Simulation summary

compound; symmetry; case; theory; result
HfSbTe; Immm, orthorhombic; (100)-oriented surface, 9.6-Å-thick slab; WC+SOC; DOS within ~0.2 eV of E_F 0.291 states/eV per atom
Al3Cu4W; P4/mmm, tetragonal; (110)-oriented surface, 7.8-Å-thick slab; HSEsol; DOS within ~0.2 eV of E_F 0.202 states/eV per atom
Zr6FeCo5; Cmmm; -; PBEsol+SOC; theoretical energy band gap 0.0 eV
InCuRhZr; -; (110) film, thickness of about 9 Å, with substitution of the outermost Cu by Au; vdW-DF-cx; E_vac − E_F 4.2 eV